First-principles data

| crystal | space group | system | functional | result | measured |
|---|---|---|---|---|---|
| (100)-oriented orthorhombic Ag₂GeSTe₂ surface | Cmc2₁ | thickness t = 19.5 Å | DFT-HSE06 | calculated smallest direct gap 1.028 eV | - |
| (100)-oriented orthorhombic BiCuS₂ surface | Fdd2 | thickness t = 3.8 Å | DFT-PBEsol | calculated smallest direct gap 1.230 eV | bulk BiCuS2 (Pnma): band gap = 1.65 eV (approximate value) |
| (112̄0)-oriented hexagonal HLuTe surface | P6̄m2 | thickness t = 5.8 Å | DFT-HSE06 | calculated smallest direct gap 1.679 eV | - |
| CaZnAsH | R-3m | (11-20) surface, 6.1 Å film | DFT-HSE06 | calculated smallest direct gap 1.902 eV | - |
| (010)-oriented monoclinic NO₃Sc₃ surface | P2₁/m | thickness t = 4.7 Å | DFT-HSE06 | calculated smallest direct gap 3.416 eV | - |
| triclinic Re₂SSe₂Te | P1̄ | sheet, 1L | HSE06+D3 | calculated smallest direct gap 2.042 eV | - |
| (112̄0)-oriented rhombohedral Cd₂S₃SeZn₂ surface | R3m | thickness t = 10.0 Å | r2SCAN+D4 | calculated smallest direct gap 2.144 eV | - |
| (100)-oriented tetragonal AgAsO₄Zn surface | I4̄ | thickness t = 12.4 Å | HISS+SOC | calculated smallest direct gap 3.677 eV | - |
| (112̄0)-oriented CuPt-ordered InP₀.₅As₀.₅ surface | - | thickness t = 4.2 Å | HSE06@PBE | calculated smallest direct gap 2.340 eV | - |
| orthorhombic CaSe₄Y₂ | Imma | - | HSEsol+SOC | calculated smallest direct gap 1.735 eV; hole mass (harmonic mean over directions) 0.524 m_e | - |
| monoclinic ordered WS₁.₅Te₀.₅ | Cm | - | HSE06+D3(BJ) | calculated smallest direct gap 1.867 eV; hole mass (harmonic mean over directions) 0.773 m_e | - |
| orthorhombic MgTe₃Zn₂ | C222₁ | - | HLE16 | calculated smallest direct gap 2.371 eV | - |